DFT results

According to r2SCAN+rVV10, Mn<sub>3</sub>InGaAs<sub>4</sub> (space group Pm) (remark: the magnetic order is undecided) has a largest atom-resolved magnetic moment of 3.85 Bohr magnetons, a saturation magnetic polarisation J<sub>s</sub> of 0.73 T, an abs(P(E<sub>F</sub>)) of 9 % and a ferromagnetic stabilization energy relative to the lowest competing magnetic order of 0.0 meV per magnetic atom.